Q: What does rev-vdW-DF2 give for SiH4 (C2/c) (at 8 GPa) (remark: doubtful: two programs disagree under rev-vdW-DF2)?
A: The atomic volume is 7.8 Å3/atom.

Q: What does SevenNet-l3i5 (machine-learned potential) give for TiCoGe (Pnma)?
A: The lowest optical-branch frequency at the BZ center (negative for an imaginary mode) is 83.99 1/cm.

Q: What does SevenNet-l3i5 (machine-learned potential) give for Mg3BN3 (P4/mmm) (remark: without LO-TO splitting)?
A: The highest Γ-point phonon frequency is 1774 1/cm.

Q: What does HSE06+D3(BJ) give for As3SeS2Cl3 (P1) (P1 order with 53% unlike pairs) (remark: doubtful: it includes the strain energy of another functional's geometry)?
A: The formation energy from the elements is -0.37 eV per atom.

Q: What does DFT-PBEsol give for Y5Ga3N8 (C222) (on the lattice of Sc5Ga3N8)?
A: The photon energy at which the absorption coefficient reaches 10 μm⁻¹ is 2.100 eV, the spectral reflectance at 589 nm is 28.83 %, the 589 nm refractive index is 3.244, the extinction coefficient k at 589 nm is 0.471, the 193 nm refractive index is 2.633 and the extinction coefficient k at 193 nm is 1.318.

Task: estimate the hybrid DFT (HSE06) result for Y2AgZn4Ga3 (P-4m2).
Answer: atomic volume 18.7 Å3/atom

Q: What does TM give for In4Pb (P-3m1)?
A: The atomic volume is 26.1 Å3/atom.

Q: What does DFT (r2SCAN) give for tetragonal AuIn₄ (#88)?
A: The electronic density of states near the Fermi level (within about 0.2 eV) is 0.398 states/eV per atom.

Q: What does PET-OMAD-S (machine-learned potential) give for rhombohedral Sc₃Sn₂N₄ (#166)?
A: The formation energy from the elements is -0.96 eV per atom.

Q: What does AM05 give for tetragonal Au₂CdGeS₄ (#121)?
A: The atomic volume is 22.3 Å3/atom.

Q: What does LAK give for tetragonal Pb₃Ge₂Sn (#119)?
A: The electronic density of states near the Fermi level (within about 0.2 eV) is 0.200 states/eV per atom.

Q: What does rev-vdW-DF2 give for rhombohedral MnGeTe₃ (#148) (ferromagnetic (0001) planes stacked antiferromagnetically)?
A: The density ρ is 6.223 g/cm³ and the avg. NN distance r_NN is 2.633 Å.